DFT results

SevenNet-l3i5 (machine-learned potential) gives TiSiO4 (P2) (uniaxial [001] strain of +3%, laterally clamped) a lowest optical phonon at the zone centre (negative if imaginary) of 42.85 cm⁻¹.

HSE06 gives an atomically thin sheet of VPBr (in-plane εxx = εyy = +2%) (remark: doubtful: a missing or small moment may come from starting with too little spin, or none) a magnetic moment of 0.00 μB/atom.

r2SCAN gives SnSiGe2 (P-4m2) (uniaxial strain ε = +1.2% along [001]) (remark: without LO-TO splitting) a highest zone-center phonon of 382 cm-1.

In the lab, NiCl2 (R-3m) at ambient pressure shows a band gap of 4.7 eV. SCAN predicts that NiCl2 (P-3m1) (at 3 GPa) has a calculated band gap of 2.42 eV.

PBE+D3 gives In3GaTe4 (P3m1) (-3% biaxial strain in the (0001) plane) a volume of 33.7 Å³/atom.

SevenNet-0 (machine-learned potential) gives In2AlBi3 (P3m1) a bulk modulus of 31 GPa.

PBE predicts that In3GaSb4 (Cm) ((001) biaxial strain, ε∥ = -1.5%, ε⊥ = 0) has a mean distance to the nearest neighbour of 2.757 Å, a shortest distance from Sb to its first shell of neighbours of 2.669 Å and a longest distance from Sb to its first shell of neighbours of 2.875 Å.

PBE predicts that Ti2SiGe (Pmmm) has a lattice constant a of 3.666 Å, a lattice constant b of 3.792 Å, a lattice constant c of 4.443 Å, a density of 5.281 g/cm³ and a mean distance to the nearest neighbour of 2.637 Å.